With LAK on r²SCAN geometries, we obtain for an O atom (bonded to 3 In and 1 Zn; 3.12 Å from the defect) at interstitial H (charge -1; as a hydroxyl; nearest metals In at 2.5 Å, Ga at 2.6 Å, In at 2.8 Å, In at 2.8 Å and Zn at 2.9 Å) in amorphous InGaZnO4 of low density (5.53 g/cm³) (remark: such values missed their lab check; a learned potential made the glass; it may ionize in a larger cell; metals trap two of the electrons, and in HSE06 such forms are almost never as stable as charge +1) a quadrupole coupling C_Q of ¹⁷O of 2.46 MHz.